DFT results

Crystal; Symmetry; System; Method; Remark; Result
Cu3ZrHf; Cmcm; -; DFT (PBEsol); -; elastic Debye temperature 295.8 K
V3TaTe8; R-3m; 2D form, 2-layer; rev-vdW-DF2; -; magnetic moment 0.32 μB per atom
MoN; P63/mmc; -; vdW-DF2; -; density of states within about 0.4 eV of the Fermi level 0.435 states/eV per atom
Sn3GaMg4Ba2; C222; zinc on the magnesium site (Zn(Mg)) (site 2 of 3), 1 of 12 replaced; DFT (r2SCAN); -; "lattice constant a 6.789 Å; lattice constant b 6.858 Å; lattice constant c 12.11 Å; mean distance from the doped site to its 4 nearest neighbours 2.851 Å; change in volume per atom -1.167 %"
Co3Cr; P63/mmc; (0001)-oriented surface, 5.9 Å thin film; DFT (PBEsol); doubtful; calculated band gap 0.00 eV
Sc4YMg; P4/mmm; -; HSE03; -; density of states within about 0.2 eV of the Fermi level 1.287 states/eV per atom
MoSi2-type AlAu2; -; cadmium on the aluminum site (Cd(Al)), 1 of 16 replaced; DFT (r2SCAN); -; density of states within about 0.4 eV of the Fermi level 0.246 states/eV per atom
V5B6; Cmmm; manganese on the vanadium site (Mn(V)) (site 2 of 3), 1 of 20 replaced; DFT (r2SCAN); -; "lattice constant a 2.963 Å; lattice constant b 21.13 Å; lattice constant c 3.027 Å; mean distance from the doped site to its 7 nearest neighbours 2.219 Å; change in volume per atom -0.167 %"
BiInS2; P21/m; (100)-oriented surface, 12.5 Å thin film; rev-vdW-DF2; doubtful: it includes the strain energy of another functional's geometry; surface energy 0.36 J/m²
AgHS; Aem2; 2D form, 1L; r2SCAN+D3(BJ); -; electron affinity 3.32 eV
GeBiTe3; P-31m; -; r2SCAN+D3(BJ); -; "density 6.474 g/cm³; mean distance to the nearest neighbour 2.670 Å; lattice constant a 7.356 Å; lattice constant c 7.273 Å; mean distance from Ge to its 4 nearest neighbours 2.546 Å"
NbLuSr2O6 double perovskite; -; (010)-oriented surface, 5.8 Å thin film; MACE-MPA-0 (machine-learned potential); -; surface energy 1.00 J/m²
La2Mg6Si3; P31m; -; GAM; -; density of states within about 0.4 eV of the Fermi level 0.337 states/eV per atom
CuScY; I4mm; (110)-oriented surface, 11.7 Å thin film; DFT (r2SCAN); -; work function 3.03 eV
CoIrSb2P2; Pc; -; sX-LDA; doubtful: it includes the strain energy of another functional's geometry; energy of mixing from IrSbP and CoSbP in the P21/c structure 18.94 meV/atom
MoTiZr3C5; Cm; neutral boron interstitial (B(i)), relative to the pure elements, supercell of 30 atoms; rev-vdW-DF2; doubtful: it includes the strain energy of another functional's geometry; formation energy 1.20 eV